{"compound": "ordered Sn0.5Ge0.5", "space_group": "I-4m2, tetragonal", "system": "at 4 GPa", "method": "PET-OMat-S (machine-learned potential)", "volume [Å^3/atom]": 22.4}
{"compound": "Br6 Cr1 Rb3", "space_group": "I4/mmm, tetragonal", "method": "LDA+U", "magnetic moment [μB per atom]": 0.30}
{"compound": "KMoS2", "space_group": "P-1", "method": "SevenNet-l3i5 (machine-learned potential)", "remark": "doubtful", "shear modulus (VRH average) [GPa]": 31.93, "polycrystalline Young's modulus (Hill) [GPa]": 84.45, "Voigt-Reuss-Hill Poisson ratio ν_VRH": 0.323, "longitudinal sound speed in the polycrystalline material [km/s]": 5.415, "isotropic aggregate VS [km/s]": 2.772, "θD from the mean sound velocity [K]": 341.1}
{"compound": "Co1 Ru1", "space_group": "R-3m, rhombohedral", "method": "r2SCAN", "remark": "not the ground state", "magnetic moment [μB per atom]": 1.14}
{"compound": "RuFe", "space_group": "Cm", "system": "+1% biaxial strain in the (001) plane", "method": "PBEsol", "remark": "doubtful", "longest Fe bond length in the first coordination shell [angstrom]": 2.653, "(001) out-of-plane strain [%]": -0.817}
{"compound": "h-boron nitride", "space_group": "P63/mmc, hexagonal", "system": "-1% biaxial strain in the (0001) plane", "method": "non-SCC DFTB+LJ (tight binding)", "average electron effective mass [m₀]": 0.55}
{"compound": "Co2 Fe1 Mn1 Ni4", "space_group": "C2/m, monoclinic", "system": "-3.6% uniaxial strain along [001]", "method": "PBEsol", "volume [Å^3/atom]": 10.4}
{"compound": "Fe3 O6 Te1", "space_group": "R3, rhombohedral", "method": "PET-OMat-S (machine-learned potential)", "lowest optical phonon frequency at Γ (imaginary shown as negative) [cm-1]": 141.3}